Calculated properties

Calculations on an unsupported (101) nanosheet comprising 8 cationic layers of orthorhombic Pbcn-Hf0.5Zr0.5O2 (indices in the a, b, c = 4.9, 5.7, 5.2 Å setting, Hf/Zr alternating plane by plane, after adsorption of 2 H2O per side per 41 Å² cell) with r²SCAN+rVV10 (remark: not checked against measurements; it may have no barrier to the lower form; sensitive to the arrangement of H; only metastable) yield a mean bond length in cation layer 7 (counted from the face with the higher vacuum level) of 2.109 Å and a mean bond length in cation layer 8 (counted from the face with the higher vacuum level) of 2.071 Å.

Calculations on a free-standing (100) film of 8 cation layers cut from tetragonal (P42/nmc) ZrO2 (indexed on a 3.6 × 3.6 × 5.2 Å cell, 2×1 cell, bare) with r²SCAN+rVV10 (remark: not checked against measurements; it may have no barrier to the lower form; only metastable) yield a mean bond length in cation layer 7 (counted from the face with the higher vacuum level) of 2.141 Å and a mean bond length in cation layer 8 (counted from the face with the higher vacuum level) of 2.131 Å.